Compound & Symmetry & Theory & Result \\
\hline
tetragonal MnCrTiO$_{6}$ & P4$_{2}$nm & r²SCAN+U & band-gap shift per unit pressure 7.8 meV/GPa; theoretical volume deformation potential of the band gap a$_{V}$ -1.88 eV; theoretical derivative of the smallest direct gap with respect to ln V -1.88 eV; logarithmic volume derivative of the magnetic moment 0.71; bulk modulus 242 GPa \\
orthorhombic CaAu$_{10}$Ga$_{2}$ & Fmmm & r²SCAN & 400–700 nm absorption cross section per volume of a sphere in water in the small-particle limit 23 μm²/μm³; 700–1350 nm absorption cross section per volume of a sphere in water in the small-particle limit 2.9 μm²/μm³ \\
MgInAlO4 & P4122 & r²SCAN shifted to the HSE06 gap & lowest photon energy with direct absorption coefficient α$_{dir}$ ≥ 1 μm⁻¹ 4.17 eV; theoretical absorption onset energy minus bandgap 0.01 eV; lowest photon energy with direct absorption coefficient α$_{dir}$ ≥ 10 μm⁻¹ 4.68 eV; α$_{direct}$ at λ = 589 nm 0.00 per μm; ideal solar cell efficiency for a 0.5 μm thick absorber with direct absorption only 0.0 % \\
Y2Sn & Pnma & r²SCAN & electronic density of states at the Fermi level N(E$_{F}$) 0.48 per eV per atom \\
cubic CaCo$_{3}$Pd$_{4}$O$_{12}$ & Im$\bar{3}$ & r²SCAN+U & mean atomic volume 10.6 Å³ per atom \\
tetragonal ZrNiRu$_{2}$B & P4/mmm & r²SCAN & resistivity–mean free path product along the worst axis 50.1 ×10⁻¹⁶ Ω m²; current spin polarization -52 % \\
tetragonal CuInAt$_{4}$ & I$\bar{4}$ & r²SCAN+rVV10 & density of states effective mass for electrons 0.19 m₀; conduction-band effective DOS at room temperature 2.1e+18 per cm³; energy of the next conduction band above the lowest one 1.97 eV; effective mass (holes) 1.3 m₀; m$_{dh}$* 1.8 m₀; effective density of states for holes at room temperature 6e+19 per cm³ \\
double perovskite Sr$_{2}$InIrO$_{6}$ & - & r²SCAN & ΔH$_{f}$ -2.08 eV per atom \\
orthorhombic La$_{5}$CO$_{4}$ & Immm & r²SCAN & electronic density of states at the Fermi level N(E$_{F}$) 0.34 per eV per atom \\
monoclinic AsPSe$_{4}$ & C2/c & r²SCAN+rVV10 shifted to the HSE06 gap & RI at 589 nm (along b) 3.00; refractive index at 8° from [001] at a wavelength of 589 nm 3.55; refractive index nearly perpendicular to (100) at a wavelength of 589 nm 4.56 \\
Ti2CoGa3 & P63/mmc & r²SCAN & ΔH$_{f}$ -0.45 eV per atom \\
hexagonal LuHCl$_{2}$ & P6$_{3}$/mmc & r²SCAN+rVV10 & mean atomic volume 18.3 Å³ per atom \\
rhombohedral Sr$_{2}$Ca(BO$_{3}$)$_{2}$ & R$\bar{3}$m & r²SCAN & mean Bader atomic volume of strontium 17.1 Å³; mean Bader atomic volume of calcium 11.4 Å³; mean Bader atomic volume of boron 1.6 Å³; mean Bader atomic volume of oxygen 15.5 Å³ \\
tetragonal MnPd$_{9}$Sb$_{2}$ & P4/mmm & r²SCAN & average Bader charge of Mn 0.95 e; average Bader charge of Pd -0.26 e; average Bader charge of Sb 0.68 e \\
monoclinic Rb$_{2}$Ga$_{2}$As$_{2}$O & C2/m & r²SCAN+rVV10 & closest Ga–O contact distance 1.87 Å; closest Ga–As contact distance 2.50 Å; closest Rb–O contact distance 3.03 Å \\
Sc2FeGe2 & C2/m & r²SCAN & mean atomic volume 17.5 Å³ per atom \\
triclinic C$_{12}$H$_{28}$O$_{4}$P$_{2}$Se$_{4}$ & P$\bar{1}$ & r²SCAN+rVV10 & principal component of the electric field gradient at the phosphorus site -3.55 ×10²¹ V/m²; η$_{Q}$(P) 0.33 \\
tetragonal Sc$_{3}$MgCo$_{2}$ & P4/mmm & r²SCAN & electronic density of states at the Fermi level N(E$_{F}$) 0.34 per eV per atom \\
LaAgSn2 & P4/nmm & r²SCAN & principal component of the electric field gradient at the lanthanum site 3.63 ×10²¹ V/m²; η$_{Q}$(La) 0.00; abs(C$_{Q}$) for La 18.1 MHz; highest zero-field quadrupole resonance frequency of the La nuclei 3.87 MHz; principal component of the electric field gradient at the silver site -1.67 ×10²¹ V/m²; η$_{Q}$(Ag) 0.00 \\
Pr5Ru2O12 & C2/m & r²SCAN & mean Bader atomic volume of praseodymium 17.6 Å³; mean Bader atomic volume of ruthenium 10.4 Å³; mean Bader atomic volume of oxygen 14.5 Å³ \\
orthorhombic Sc$_{2}$ZrPd$_{3}$ & Cmmm & r²SCAN & closest Sc–Pd contact distance 2.86 Å; closest Zr–Pd contact distance 2.86 Å \\
trigonal PbCrNbO$_{6}$ & P$\bar{3}$1c & r²SCAN+U shifted to the HSE06 gap & refractive index in the long-wavelength limit 2.48; ε$_{∞}$ 6.15; refractive index at 589 nm 2.90; Δn (long-wavelength limit) 0.069; Δn(589 nm) 0.055; lowest photon energy with direct absorption coefficient α$_{dir}$ ≥ 1 μm⁻¹ 2.14 eV \\
tetragonal Hf$_{2}$Pd$_{9}$Al & P4/mmm & r²SCAN & mean atomic volume 15.4 Å³ per atom \\
Ba2AgCuTe2F2 & P-4m2 & r²SCAN shifted to the HSE06 gap & theoretical absorption onset energy minus bandgap 0.43 eV; lowest photon energy with direct absorption coefficient α$_{dir}$ ≥ 10 μm⁻¹ 3.32 eV; α$_{direct}$ at λ = 589 nm 0.00 per μm; ideal solar cell efficiency for a 0.5 μm thick absorber with direct absorption only 8.8 % \\